pristine Co(0001) compared to a-SiO<sub>2</sub> with a surface OH density of 4.1 per nm², initial uptake of dicarbonyl(cyclopentadienyl)cobalt with no inhibitor, at 10 Pa precursor by transition-state theory on r2SCAN+rVV10 (no better than guessing on published processes) (remark: this method missed its lab check on sticking probabilities; first steps on ideal surfaces, not a film's selectivity; one patch of a glass that a learned potential made; the slab has a lower form; this approach missed its lab check on selectivity; uptake on Co(0001) may be too high; uptake on SiO2 may be too low) -> log10 of the uptake selectivity for Co(0001) over SiO<sub>2</sub> (ratio of rates) at 150 °C 17.9, log10 of the uptake selectivity for Co(0001) over SiO<sub>2</sub> (ratio of rates) at 250 °C 15.4, log10 of the uptake selectivity for Co(0001) over SiO<sub>2</sub> (ratio of rates) at 350 °C 13.6